First-principles data

1. F-43m InP containing 3.1×10²⁰ cm⁻³ of Se_P defects (1.56% of P sites), neutral dopant repeated periodically, cell clamped at the dopant-free r2SCAN+rVV10 lattice, SO coupling ignored: LAK on r2SCAN geometries (remark: the same calculation in HSE06 missed its lab check) increase in the optical gap ΔE$_g$,opt (undoped host, rigid bands, equal electron density) 0.810 eV, optical mass m$_{opt}$ of the unperturbed host bands filled to the same electron concentration 0.280 m₀, unscreened ħω_p (undoped host, rigid bands, same electron concentration) 1.23 eV
2. In$_2$O$_3$ (cubic, Ia-3) with a substitutional Nb content of 9.5×10²⁰/cm³ (3.12% of In lattice sites), ordered array of neutral impurities, 6 nearest-neighbor O, pure host's r2SCAN lattice, local symmetry 2, spin-orbit coupling neglected: DFT (r2SCAN) (remark: the same calculation in HSE06 missed its lab check; another form is close in energy, and other methods may prefer it) increase in the optical gap ΔE$_g$,opt (undoped host, rigid bands, equal electron density) 1.716 eV, optical mass m$_{opt}$ of the unperturbed host bands filled to the same electron concentration 0.463 m₀, unscreened ħω_p (undoped host, rigid bands, same electron concentration) 2.38 eV
3. ZnO (P63mc) with Hf on 2.78% of the Zn sites (1.2×10²¹ cm⁻³), periodic array of neutral dopants, at the undoped r2SCAN lattice, no spin-orbit coupling: HSE06 on r2SCAN geometries (remark: this method missed its lab check) increase in the optical gap ΔE$_g$,opt (undoped host, rigid bands, equal electron density) 1.887 eV, optical mass m$_{opt}$ of the unperturbed host bands filled to the same electron concentration 0.533 m₀, unscreened ħω_p (undoped host, rigid bands, same electron concentration) 2.47 eV
4. heavily silicon-doped InP (F-43m, 1.2×10²¹ dopant atoms/cm³ on 6.25% of the indium sites), neutral dopant repeated periodically, cell clamped at the dopant-free r2SCAN+rVV10 lattice, SO coupling ignored: DFT (r2SCAN) (remark: the same calculation in HSE06 missed its lab check; the sampled k-points may miss some valleys) blue shift of the absorption edge of the undoped host at the same electron concentration in jellium 1.107 eV, optical mass of the pristine host at the same free-electron density with compensating jellium 0.300 m₀, unscreened plasma frequency of the undoped host with the same number of electrons in a jellium background 2.37 eV